Computed values

Within r²SCAN, Na3O3SeV [#161] is found to have a splitting of the top two valence bands of 0.00 eV. Within r²SCAN+rVV10, ClH2Pr [#166] is found to have a splitting of the top two valence bands of 1.66 eV. Within r²SCAN+rVV10, Br2ClOTa [#12] is found to have a splitting of the top two valence bands of 0.02 eV. Al2As6Ba5 [#55] was studied in r²SCAN+rVV10, where its splitting of the top two valence bands equals 0.00 eV. CeO4Th [#123] was studied in r²SCAN, where its splitting of the top two valence bands equals 0.22 eV. Cd2Na4O10Si3 [#15] was studied in r²SCAN, where its splitting of the top two valence bands equals 0.00 eV. Within r²SCAN+rVV10, LiSe3TlZr [#11] is found to have a splitting of the top two valence bands of 0.27 eV. BrCl5K6 [#12] was studied in r²SCAN+rVV10, where its splitting of the top two valence bands equals 0.00 eV. Within r²SCAN+rVV10, FO3Re [#13] is found to have a splitting of the top two valence bands of 0.00 eV. Within r²SCAN+rVV10, Ba2Se7SrTh [#44] is found to have a splitting of the top two valence bands of 0.22 eV. LiN4NbSc2 [#42] was studied in r²SCAN, where its splitting of the top two valence bands equals 1.41 eV. Ba3CaTiWO9 [P63mc] was studied in r²SCAN, where its splitting of the top two valence bands equals 0.00 eV. C18H14ClN3 [#2] was studied in r²SCAN+rVV10, where its splitting of the top two valence bands equals 0.25 eV. Ag2HPO4 [P3112] was studied in r²SCAN, where its splitting of the top two valence bands equals 0.03 eV. K2(H3PO4)(SeO4) [Pc] was studied in r²SCAN, where its splitting of the top two valence bands equals 0.03 eV. Within r²SCAN, RbCuPdS5 [P21/m] is found to have a splitting of the top two valence bands of 0.00 eV. Within r²SCAN+rVV10, AgCaCl4Na [#74] is found to have a splitting of the top two valence bands of 0.00 eV. Within r²SCAN+rVV10, C9H13N3O5 [P21] is found to have a splitting of the top two valence bands of 0.00 eV. RbAg2NbBr8 [P-1] was studied in r²SCAN+rVV10, where its splitting of the top two valence bands equals 0.65 eV. Within r²SCAN, HoO2PmTe [#11] is found to have a splitting of the top two valence bands of 0.24 eV. Within r²SCAN+rVV10, Br3Cl [#2] is found to have a splitting of the top two valence bands of 0.10 eV. Na2S2Zn [#72] was studied in r²SCAN, where its splitting of the top two valence bands equals 0.00 eV. CMgN2 [#62] was studied in r²SCAN, where its splitting of the top two valence bands equals 0.00 eV. O7SnTi2Zn2 [#63] was studied in r²SCAN, where its splitting of the top two valence bands equals 0.32 eV.